First-principles data

[PBEsol] CaLa₂Cu (No. 123) (remark: doubtful): average Fermi velocity = 2.301 10⁵ m/s